First-principles data

monoclinic Co3AlSi5 (C2/c, #15) by DFT-r2SCAN -> electronic DOS in a window of about ±0.4 eV centered on the Fermi energy 0.455 states/eV per atom
monoclinic RhCuSe4 (P2/m, #10), Fe_Cu, site fraction 1/4 by DFT-HSE06 -> net spin magnetisation per cell 2.998 μ_B, largest on-site spin moment 3.176 μ_B
orthorhombic Mg3ZrPt2(110) surface (Pmc21, #26), film 11.2 angstroms in thickness by DFT-HSE06 -> theoretical VBM–CBM gap 0.0 eV
Zn5SSe2Te2 (Cm), neutral Te interstitial, 30-atom cell, from the pure elements by AM05 (remark: doubtful: it includes the strain energy of another functional's geometry) -> E_f 2.4 eV